Q: What does PET-OMat-S (machine-learned potential) give for tetragonal NaLi2MoO4 in I-42m (remark: doubtful: it relaxed to a cell whose proportions differ from the given one's by over 8%; without LO-TO splitting)?
A: The highest Γ-point phonon frequency is 741 cm-1.

Task: estimate the BEEF-vdW result for orthorhombic MoRuCoAl in Pmmm.
Answer: electronic DOS in a window of about ±0.2 eV centered on the Fermi energy 0.569 states/eV per atom, average v_F 4.061 10⁵ m/s, spin polarisation of the electronic states near the Fermi level 45.05 %, maximum site-projected spin moment 1.238 μ_B, MAE per atom (> 0 for easy axis) 0.076 meV atom⁻¹ and magneto-crystalline anisotropy energy (MAE) per volume (positive values favour an easy axis) 0.915 MJ/m³